Calculated properties

Compound & Symmetry & System & Theory & ΔE$_{f}$ [eV] \\
\hline
LaY2Lu3O9 & Cm & neutral Lu-on-Y antisite (site 1 of 2), 30-atom cell, from the pure elements & r2SCAN & 0.2 \\
NbW3S7Se & P3m1 & neutral W vacancy (site 1 of 3), 36-atom cell, from the pure elements & rev-vdW-DF2 & 5.2 \\